Computed values

r²SCAN predicts that the Ti interstitial in alpha-aluminum fluoride (remark: the guest may have taken a host atom's site) has a closest titanium–fluorine distance, charge state +4 of 1.78 Å.